Calculated properties

transition-state theory on optB88-vdW//r2SCAN+rVV10 (no better than guessing on published processes) run on Cl/Si(100)-(2×1) (1 Cl per dimer atom) vs a-SiO2 (OH density 4.1 nm⁻²), initial uptake of SnCl4 with no inhibitor, precursor at 10 Pa (remark: r2SCAN+rVV10 missed its lab check on sticking probabilities; first steps on ideal surfaces, not a film's selectivity; one patch of a glass that a learned potential made; the limits are for a further step that takes 1 s or no time; the slab has a lower form; this approach missed its lab check on selectivity; uptake on Cl-terminated Si may be too low; uptake on SiO2 may be too low) finished: lower limit of log10 of the uptake rate on Cl-terminated Si over that on SiO2 (250 °C) = -23.1, lower limit of log10 of the uptake rate on Cl-terminated Si over that on SiO2 (400 °C) = -20.6, lower limit of log10 of the uptake rate on Cl-terminated Si over that on SiO2 (550 °C) = -19.0, upper limit of log10 of the uptake rate on Cl-terminated Si over that on SiO2 (250 °C) = -15.3, upper limit of log10 of the uptake rate on Cl-terminated Si over that on SiO2 (400 °C) = -11.6, upper limit of log10 of the uptake rate on Cl-terminated Si over that on SiO2 (550 °C) = -9.3